DFT results

Formula & Space group & Case & Functional & Remark & E$_{vac}$ − E$_{F}$ [eV] \\
\hline
TiTaMo$_{2}$ intermetallic & P4mm & (110) slab, 6.7 Å film & r²SCAN & - & 4.71 \\
V$_{3}$Ru$_{2}$ intermetallic & P4/mmm & (110) slab, 8.4 Å film & HSE & - & 4.72 \\
YRhPO(100) surface & P4/nmm & 11.7 Å film & GGA-PBEsol & - & 4.15 \\
LaZnAl intermetallic & Imm2 & (100) slab, 6.9 Å film & HSEsol+SOC & - & 3.39 \\
BaSr4Zn & P4/mmm & (101) surface, 11.6 Å film & r²SCAN & - & 2.51 \\
CuGe$_{2}$As$_{3}$(010) surface & Imm2 & 17.7 Å film & r²SCAN & - & 4.68 \\
Pd$_{4}$Au intermetallic & Immm & (001) slab, 6.9 Å film & r²SCAN & - & 4.83 \\
La$_{6}$In$_{2}$Sb (lanthanum indium antimonide) & - & (10$\bar{1}$0)-oriented film, about 8 Å thick (on the ordered crystal's own axes) & vdW-DF3-opt2 & - & 3.37 \\
BaMgPdAl intermetallic & R3m & (11$\bar{2}$0) slab, 6.7 Å film & HSE12s & - & 2.92 \\
SrMgPt$_{2}$Si$_{2}$ (strontium magnesium platinum silicide) & P$\bar{3}$m1 & (11$\bar{2}$0) slab, 8.5 Å film & r²SCAN & - & 3.74 \\
V2PtNi8 & C2/m & (100) surface, 12.4 Å film & WC & - & 4.39 \\
Y$_{2}$Pd$_{2}$Cu$_{3}$ intermetallic & C2/m & (100) slab, 8.9 Å film & r²SCAN & - & 3.29 \\
Nb$_{5}$Ga$_{3}$ intermetallic & I4/mcm & (101) slab, 4.5 Å film & HSE & - & 4.12 \\
Zr$_{2}$Se$_{3}$Te & - & neutral vacant Se site (site 3 of 3) in a sheet, 24-atom cell & vdW-DF-cx & doubtful & 4.80 \\
CaPdMnGe2 & I-4m2 & (100) surface, 6.2 Å film & GGA-PBEsol & - & 3.91 \\
BaAgSi (barium silver silicide) & P2$_{1}$3 & (001) slab, 10.2 Å film & GGA-PBEsol & - & 3.38 \\